{"formula": "a-HfO2 with OH coverage of 6.7 nm⁻²", "case": "surface Hf atom (bonded to 6 O, and to O of the adsorbate; 3.0 Å below the adsorbate-free surface's top heavy atom) beside intact adsorbed BuOH, surface concentration Γ = 0.84 nm⁻²", "xc": "r²SCAN ΔSCF on r²SCAN+rVV10 geometries", "remark": "its lab check passed, but had no case like this; one small patch, and a learned potential made the glass; its calibration, in a metal, may not carry over; less sure for a transition metal in a compound", "core-level Hf 4f7/2 binding energy (from the vacuum level of the adsorbate-free surface, calibrated to one measured line) [eV]": 20.96}